[r2SCAN+rVV10] O3-type sodium chromium disulfide, (11-20) slab, thickness t = 8.8 Å: valence band maximum below the vacuum level = 4.57 eV
[LAK] InSb3Se3S3, two-dimensional structure (remark: doubtful): valence band maximum below the vacuum level = 5.32 eV